monoclinic HfO2 (P21/c), La on Hf's site next to Zr on Hf's site, net spin 1 μB at charge 0 and 0 μB at charge -1
functional: HISS
remark: such values missed their lab check
spectral width of the emission at T = 0 K (e⁻ capture, initial q = 0): 0.64 eV

SiO2 on the (001) surface of Si0.75Ge0.25 constrained in plane to the silicon lattice, Si atom (bonded to 1 H at 1.66 Å, 3 Si at 2.32 to 2.33 Å and 1 Ge at 2.57 Å; bonded to the added H; 8.0 Å into the Si0.75Ge0.25 from the other interface) at interstitial H (charge -1; 8.9 Å into the Si0.75Ge0.25 from the interface) in a stack
functional: HSE06 ΔSCF
remark: atoms' shifts narrowly missed their lab check; one small model of the interface; the alloy is an ordered stand-in; the frozen core made Si's shifts 12% too large in test molecules
ΔBE(Si 2p) vs. the interior average of defect-free Si0.75Ge0.25: -0.48 eV